Relaxed structures from a DFT study of AlCpCl adsorbed on Al-terminated NiAl(100)

They can include metastable forms and reference structures, such as a clean host or a free molecule. Learned potentials proposed many of the starting structures, and made any amorphous part.

A slab (Al49C5ClH5Ni36), relaxed in rev-vdW-DF2 with the first 48 atoms held:
96
Lattice="10.3862 0 0 -3.9947 9.5872 0 0 0 25" pbc="T T F"
Al 1.997 0.4 6
Al 5.992 1.198 6
Al -0.399 1.997 6
Al 3.595 2.796 6
Al 7.59 3.595 6
Al 1.198 4.394 6
Al 5.193 5.193 6
Al -1.198 5.992 6
Al 2.796 6.791 6
Al 6.791 7.59 6
Al 0.399 8.389 6
Al 4.394 9.188 6
Ni 0 0 7.44
Ni 3.995 0.799 7.44
Ni 7.989 1.598 7.44
Ni 1.598 2.397 7.44
Ni 5.593 3.196 7.44
Ni -0.799 3.995 7.44
Ni 3.196 4.794 7.44
Ni 7.19 5.593 7.44
Ni 0.799 6.392 7.44
Ni 4.794 7.19 7.44
Ni -1.598 7.989 7.44
Ni 2.397 8.788 7.44
Al 1.997 0.4 8.881
Al 5.992 1.198 8.881
Al -0.399 1.997 8.881
Al 3.595 2.796 8.881
Al 7.59 3.595 8.881
Al 1.198 4.394 8.881
Al 5.193 5.193 8.881
Al -1.198 5.992 8.881
Al 2.796 6.791 8.881
Al 6.791 7.59 8.881
Al 0.399 8.389 8.881
Al 4.394 9.188 8.881
Ni 0 0 10.321
Ni 3.995 0.799 10.321
Ni 7.989 1.598 10.321
Ni 1.598 2.397 10.321
Ni 5.593 3.196 10.321
Ni -0.799 3.995 10.321
Ni 3.196 4.794 10.321
Ni 7.19 5.593 10.321
Ni 0.799 6.392 10.321
Ni 4.794 7.19 10.321
Ni -1.598 7.989 10.321
Ni 2.397 8.788 10.321
Al 1.18 4.365 11.74
Al 5.204 5.189 11.745
Al 2.813 6.81 11.731
Al 2.006 0.401 11.76
Al 5.991 1.203 11.806
Al -0.423 2.004 11.783
Al 3.595 2.779 11.758
Al 7.589 3.595 11.774
Al -1.197 5.989 11.759
Al 6.803 7.588 11.754
Al 0.401 8.393 11.76
Al 4.382 9.214 11.772
Ni 3.171 4.792 13.112
Ni 0.852 6.361 13.132
Ni -3.989 9.586 13.12
Ni 1.577 2.349 13.234
Ni 4.826 7.221 13.183
Ni -1.615 8.023 13.237
Ni 2.412 8.798 13.241
Ni 3.956 0.783 13.279
Ni 5.585 3.199 13.258
Ni -0.803 3.974 13.29
Ni 7.192 5.627 13.257
Ni 7.968 1.616 13.367
Al 5.12 5.222 14.533
Al -1.126 6.026 14.546
Al 2.808 6.764 14.542
Al 3.565 2.842 14.578
Al 7.566 3.688 14.609
Al 1.225 4.39 14.564
Al 0.42 8.322 14.573
Al 1.989 0.389 14.733
Al 5.883 1.16 14.727
Al -0.38 1.972 14.708
Al 6.807 7.571 14.694
Al 4.421 9.126 14.662
C 0.998 0.233 16.51
C 6.55 8.495 16.482
C -0.054 1.385 16.643
C 5.067 8.949 16.612
Al 7.429 1.542 16.71
Cl 7.546 3.865 16.974
H 4.445 8.201 17.132
H 0.341 2.244 17.211
C 9.116 0.723 17.323
H 6.835 7.847 17.33
H 1.682 0.226 17.377
H 9.27 0.619 18.415

A slab (Al49C5ClH5Ni36), relaxed in rev-vdW-DF2 with the first 48 atoms held:
96
Lattice="10.3862 0 0 -3.9947 9.5872 0 0 0 25" pbc="T T F"
Al 1.997 0.4 6
Al 5.992 1.198 6
Al -0.399 1.997 6
Al 3.595 2.796 6
Al 7.59 3.595 6
Al 1.198 4.394 6
Al 5.193 5.193 6
Al -1.198 5.992 6
Al 2.796 6.791 6
Al 6.791 7.59 6
Al 0.399 8.389 6
Al 4.394 9.188 6
Ni 0 0 7.44
Ni 3.995 0.799 7.44
Ni 7.989 1.598 7.44
Ni 1.598 2.397 7.44
Ni 5.593 3.196 7.44
Ni -0.799 3.995 7.44
Ni 3.196 4.794 7.44
Ni 7.19 5.593 7.44
Ni 0.799 6.392 7.44
Ni 4.794 7.19 7.44
Ni -1.598 7.989 7.44
Ni 2.397 8.788 7.44
Al 1.997 0.4 8.881
Al 5.992 1.198 8.881
Al -0.399 1.997 8.881
Al 3.595 2.796 8.881
Al 7.59 3.595 8.881
Al 1.198 4.394 8.881
Al 5.193 5.193 8.881
Al -1.198 5.992 8.881
Al 2.796 6.791 8.881
Al 6.791 7.59 8.881
Al 0.399 8.389 8.881
Al 4.394 9.188 8.881
Ni 0 0 10.321
Ni 3.995 0.799 10.321
Ni 7.989 1.598 10.321
Ni 1.598 2.397 10.321
Ni 5.593 3.196 10.321
Ni -0.799 3.995 10.321
Ni 3.196 4.794 10.321
Ni 7.19 5.593 10.321
Ni 0.799 6.392 10.321
Ni 4.794 7.19 10.321
Ni -1.598 7.989 10.321
Ni 2.397 8.788 10.321
Al 2.007 0.393 11.772
Al 5.97 1.206 11.777
Al -0.409 2.004 11.772
Al 3.574 2.784 11.766
Al 7.59 3.599 11.779
Al 1.195 4.37 11.766
Al 5.207 5.209 11.76
Al -1.183 5.975 11.778
Al 2.805 6.81 11.76
Al 6.81 7.583 11.754
Al 0.403 8.391 11.779
Al 4.38 9.202 11.754
Ni 3.223 4.835 13.149
Ni 6.383 9.575 13.12
Ni 7.995 1.586 13.245
Ni 5.537 3.247 13.212
Ni 0.867 6.36 13.212
Ni 4.827 7.24 13.164
Ni -1.612 7.99 13.245
Ni 3.938 0.792 13.315
Ni 1.544 2.316 13.265
Ni -0.783 3.94 13.314
Ni 7.188 5.613 13.251
Ni 2.416 8.795 13.25
Al 5.966 1.239 14.572
Al 3.553 2.844 14.577
Al 7.545 3.6 14.593
Al 1.259 4.373 14.577
Al -1.152 5.983 14.572
Al 0.421 8.349 14.593
Al 5.163 5.22 14.68
Al 2.831 6.775 14.678
Al 6.788 7.573 14.682
Al 4.379 9.179 14.682
Al 1.971 0.368 14.752
Al -0.419 1.961 14.752
C 0.997 0.088 16.524
C -0.304 0.955 16.524
C 6.895 8.197 16.613
C 4.913 9.518 16.612
Al 4.404 6.61 16.925
H 8.039 0.342 17.154
H -2.778 7.553 17.155
C 5.503 8.257 17.265
H 1.632 0.352 17.387
H -0.304 1.643 17.387
H 5.598 8.399 18.364
Cl 3.626 5.463 18.56
